Computed values

a-SiO₂ with a free-OH surface coverage of 1.4 groups/nm², etch step (*O)Si(OH)3 + H2O(g) → *OH + Si(OH)4(g) (H2O breaking the last Si-O back bond; once the site has reacted with 2 H2O), initial coordination shell of the reacting Si: 4 O at 1.61, 1.63, 1.63 and 1.63 Å, scissile bond 1.63 Å, supercell area 1.45 nm²
functional: HSE06-D3(BJ)//r2SCAN+rVV10 with a CCSD(T) cluster correction
remark: r2SCAN+rVV10 missed its lab check on barriers; one patch of a glass that a learned potential made; one site of one small amorphous model; the reference surface relaxed to a lower form; the surface is metastable, as it has a lower form
activation barrier relative to the adsorbed reactants: 1.72 eV
TS energy relative to isolated reactants: 1.07 eV
energy barrier for the back reaction from the adsorbed product complex: 1.21 eV
effective barrier (largest energy rise from an earlier to a later state along the pathway, including desorption): 1.72 eV